DFT results

| Compound | Space group | Theory | Remark | Result |
|---|---|---|---|---|
| WRe2S2Se4 | Cm | rVV10 | without LO-TO splitting | highest zone-center phonon 388 cm-1 |
| CuGa3P2Se2 | P-4m2 | PBEsol | - | calculated band gap 0.4 eV |
| CaFeCoSi2 | #119 | HSE06 | - | volume 15 Å³/atom |
| Li2TeI3Br3 | #8 | HSE06+D3 | - | highest zone-centre vibration of the computed cell 260.4 cm⁻¹; energy of mixing from Li2TeI6 and Li2TeBr6 in the P-31m structure 5.685 meV/atom |